DFT results

| Crystal | Space group | System | Method | Remark | ΔE_sub [eV] |
|---|---|---|---|---|---|
| face-centered cubic zirconium | - | substitutional Hf (Hf_Zr), 1 out of 27 | DFT (LDA) | doubtful: it includes the strain energy of another functional's geometry | 0.15 |
| Hf2Ti2SnS10 | - | Cl substituting for S (next to 1 Sn and 2 Ti) in a sheet, 1 in 30 | r2SCAN+rVV10 | - | -1.01 |
| ordered Sn0.5Ge0.5 | P-4m2 | Mn replacing Sn (Mn_Sn) (site 1 of 2), 1 out of 16 | DFT (PBEsol) | - | 1.56 |
| SnGe8C | Cm | In replacing Ge (In_Ge) (site 4 of 8), 1 out of 24 | optPBE-vdW | doubtful: it includes the strain energy of another functional's geometry | 0.70 |
| NbNi2Si2 | I4/mmm | Al replacing Ni (Al_Ni), 1 out of 10 | TM | doubtful: it includes the strain energy of another functional's geometry | 1.00 |
| Zr2V3Al | R-3m | Zn replacing Al (Zn_Al), 1 out of 4 | DFT (r2SCAN) | - | 0.52 |
| PdAu4In2 | Cmmm | Cd replacing In (Cd_In), 1 out of 8 | DFT (r2SCAN) | - | 0.04 |
| LaAu4ZnAl2 | R-3m | Sn substituting for Zn, 1 in 4 | r2SCAN+D3(BJ) | doubtful | 1.20 |
| gold(I) iodide | Fddd | Br replacing I (Br_I), 1 out of 16 | r2SCAN+rVV10 | - | -0.09 |
| chalcopyrite cadmium silicon arsenide | - | Se replacing As (Se_As), 1 out of 16 | PET-OMat-S (machine-learned potential) | - | -0.02 |
| Na2GeSe3 | P21/c | S replacing Se (S_Se) (site 2 of 3), 1 out of 12 | DFT (PBEsol) | - | -0.19 |
| thortveitite-type scandium disilicate | - | Ti replacing Si (Ti_Si), 1 out of 8 | mBEEF | doubtful: it includes the strain energy of another functional's geometry | -0.36 |